Crystal & System & Functional & Remark & Result \\
\hline
Zr solute atom at the Σ9 (221) symmetric tilt grain boundary about the [1$\bar{1}$0] axis in body-centred cubic Mo & substituting for Mo 0.6 Å from the boundary plane, one solute atom per 0.89 nm² & r²SCAN & this method missed its lab check & segregation energy ΔE$_{seg}$ from a bulk Mo substitutional site (negative if bound) -0.21 eV \\
Zr at the coincidence interface of Mo(001) with TiN(001) & one solute atom per 0.79 nm², matched at 8:9 surface cells, rotated by 45°, TiN strained by -0.7% and -0.7% & RPBE & not checked against measurements; an idealized interface, with no sites tried inside the TiN & E$_{seg}$ at the most favorable segregation site, relative to a substitutional site in bulk Mo (negative if bound) -1.41 eV \\
P at the coincidence interface of Mo(110) with O-terminated α-quartz SiO2(0001) & substituting on the most open Mo site, one solute atom per 1.19 nm², matched at 17:6 surface cells, rotated by 4.7°, SiO2 strained by -0.9% and -4.3% & r²SCAN & not checked against measurements; an idealized interface, with no sites tried inside the SiO2; the partner has distorted & segregation energy ΔE$_{seg}$ from a bulk Mo substitutional site (negative if bound) -0.07 eV \\
Sn at the Mo(110)/β-Si$_{3}$N$_{4}$(0001) coincidence interface & one solute atom per 1.05 nm², matched at 15:2 surface cells, rotated by 19.5°, Si3N4 strained by 3.6% and 1.5% & GGA-PBEsol & not checked against measurements; an idealized interface, with no sites tried inside the Si3N4 & E$_{seg}$ at the most favorable segregation site, relative to a substitutional site in bulk Mo (negative if bound) -1.03 eV \\
W at the coincidence interface of Mo(110) with Ta-terminated WC-type TaN(0001) & substituting on the most compressed Mo site, one solute atom per 1.05 nm², matched at 15:14 surface cells, rotated by 0.4°, TaN strained by 1.4% and -0.7% & r²SCAN & not checked against measurements; an idealized interface, with no sites tried inside the TaN & segregation energy ΔE$_{seg}$ from a bulk Mo substitutional site (negative if bound) 0.00 eV \\
Cu segregant at the Al-terminated Mo(110)/α-Al$_{2}$O$_{3}$(0001) coincidence interface & one solute atom per 0.77 nm², matched at 11:4 surface cells, rotated by 7.1°, Al2O3 strained by 2.4% and -3.9% & r²SCAN & not checked against measurements; an idealized interface, with no sites tried inside the Al2O3; the cell's two interfaces act on each other across the thin layer & E$_{seg}$ at the most favorable segregation site, relative to a substitutional site in bulk Mo (negative if bound) -1.49 eV \\